DFT results

Formula & Case & Functional & Remark & Energy of adsorption, negative when adsorption is favorable [eV] \\
\hline
thiophene adsorbed on amorphous SiO2 with 4.1 Si-CH3 per nm² & coverage 0.69 per nm², intact & rev-vdW-DF2//r2SCAN+rVV10 & not checked against measurements; one small patch, and a learned potential made the glass & -0.52 \\
HCl adsorbed on the bare a-HfO$_2$ surface (a = amorphous) & coverage 0.84 per nm², intact & ωB97M-V//r2SCAN+rVV10 & not checked against measurements; one small patch, and a learned potential made the glass; at best metastable, as a reacted form is lower in r2SCAN+rVV10 & -0.58 \\
HNEtMe adsorbed on amorphous Al2O3 with 7.2 OH per nm² & coverage 0.90 per nm², intact & r2SCAN+rVV10 & not checked against measurements; one small patch, and a learned potential made the glass; the surface is metastable, as it has a lower form & -1.50 \\
Hf(NEtMe)4 adsorbed on Si(100)-(2×1), with one H on each dimer atom & coverage 0.42 per nm², intact & RPBE-D3//r2SCAN+rVV10 & not checked against measurements & -0.64 \\